crystal  space group  case  method  remark  ΔE_sub [eV]
orthorhombic Co-Ni-Cu-Al compound Co2NiCuAl4  Amm2, #38  In_Al (site 1 of 2), site fraction 1/16  LDA  doubtful: it includes the strain energy of another functional's geometry  1.68
Ca3SiO  Imma  C substituting for O, 1 in 6  SevenNet-0 (machine-learned potential)  -  7.39
tetragonal Ba-Y-In compound BaYIn2  P4/mmm, #123  Sr_Ba, site fraction 1/8  r²SCAN  -  0.11
tetragonal ZrO2 (zirconia)  P4_2/nmc, #137  Te_Zr, site fraction 1/8  vdW-DF3-opt2  doubtful: it includes the strain energy of another functional's geometry  8.52
trigonal NbS2Se2Sn  P-3m1, #164  In_Sn, site fraction 1/4  rVV10  -  -0.01
4H-niobium diselenide  P-6m2, #187  Sb_Se (site 4 of 4), site fraction 1/24  BEEF-vdW  -  1.85
rhombohedral Ba-Mg-Pd-Al compound BaMgPdAl  R3m, #160  Ga_Al, site fraction 1/8  r2SCAN+SOC  doubtful: it includes the strain energy of another functional's geometry  -0.24
Cu2ZnGeTe4  I-4  Re substituting for Cu (site 2 of 2), 1 in 8  optB88-vdW  doubtful: it includes the strain energy of another functional's geometry  3.00
cubic BaPt4Ge12 (barium platinum germanide)  Im-3, #204  Pd_Pt, site fraction 1/8  PET-MAD-S 1.6 (machine-learned potential)  -  0.58
trigonal LuAgTe2 (lutetium silver telluride)  P-3m1, #164  As_Te, site fraction 1/18  r²SCAN  -  1.03
WP2  C2/m  Y substituting for W, 1 in 12  r²SCAN  -  0.11
orthorhombic Cu2GeHgS2Se2  Fmm2, #42  In_Hg, site fraction 1/4  PBEsol  -  -0.13
y-yttrium disilicate  -  Ti_Y, site fraction 1/8  r²SCAN  -  3.34
cubic TiRuFeGe (titanium ruthenium iron germanide)  F-43m, #216  Si_Ge, site fraction 1/8  HSE06  -  -0.80
D019 InNi3  -  Al_In, site fraction 1/6  HSE06  doubtful: it includes the strain energy of another functional's geometry  -0.93
tetragonal Sr3CaF8 (strontium calcium fluoride)  I4/mmm, #139  Bi_Ca, site fraction 1/4  HSE06  doubtful: the run may have ended in a false, metastable or unconverged electronic or spin state  8.26